According to PBEsol, Al1 Ge1 Sc2 in Fm-3m has a magnetic moment per atom of 0.00 μB per atom.

When Na2MoO4 (Fd-3m) is measured, the optical gap is 4.57 eV (absorption edge from [F(R)hv]^2 plot, UV-Vis diffuse reflectance). According to HSE06, α-Na2MoO4 has a theoretical smallest direct gap of 6.01 eV.

According to Boltzmann transport at a constant relaxation time (r²SCAN's bands fitted to HSE06's, with spin-orbit coupling), CsH in Cmcm (temperature: 600, bands: hse06, doping: 20) has a CRTA Seebeck coefficient α at a p-type carrier density of 10²⁰ cm⁻³ and 600 K of 308 μV/K, a p-type conductivity mass at 600 K and a doping level of 10²⁰ cm⁻³ of 1.18 m₀, a Fermi surface complexity factor at 600 K for a hole concentration of 10²⁰ cm⁻³ of 3.1, a p-type PF_max (600 K, τ = 10 fs) of 37.4 μW/(cm K²), a p-type PF_max (best axis, 600 K, τ = 10 fs) of 58.2 μW/(cm K²) and a peak σS² along the most favourable axis relative to σS² along the least favourable axis at equal p-type doping (600 K) of 2.7.

At the PBEsol level, As1 In1 Pd5 in P4/mmm shows a phonon-limited electrical resistivity at 300 K in the lowest-resistivity direction of 8.42 μΩ cm, a ρ_max/ρ_min over crystal directions of 1.69, a phonon-limited electrical resistivity at 77 K from the Ziman formula of 2.09 μΩ cm, a temperature coefficient of the phonon-limited resistivity at 300 K of 0.353 % per K, a Drude scattering time τ at 300 K of 40.4 fs and a plasma frequency (PBEsol) of 3.24 eV.

According to r²SCAN+D4, Hg2MoO4·H2O in P-1 has a mean atomic volume of 14.5 Å^3/atom.

According to r²SCAN+D4, averaged at 300 K, Zn3Te2I2 in Pmc21 has a ⟨mh*⟩ of 0.57 m₀.

According to r²SCAN, LuAsO4 in Cmcm has a static dielectric constant κ of 11.6.

According to r²SCAN, B22 Cu14 O33 Zn1 in Cm (wavelength: 633, thickness: 10) has a CIELAB red–green component of -5, a CIELAB b* of 31, a chroma √(a*² + b*²) of 31, a planar-surface αs of 48 %, a luminous transmittance in daylight (10 nm film) of 72 % and a hyperbolic window width ΔE of 0.86 eV.

At the r²SCAN+rVV10 level, La2 Sn1 Te5 Tl2 in Cm shows a ΔHf of -1.10 eV per atom.

At the r²SCAN level, As2 Ca1 Mg2 in P-3m1 shows a theoretical smallest direct gap of 2.34 eV.

At the DD-RSH-CAM with spin-orbit coupling level, Cl2 I1 Rb1 in Pa-3 shows a theoretical excess of the smallest direct bandgap over the fundamental bandgap at the DD-RSH-CAM level of 0.05 eV.

At the r²SCAN, at 300 K with vibrations level, B1 Si1 Y1 in P-6m2 shows a V(300 K) from r2SCAN with phonon contributions of 15.26 Å^3/atom.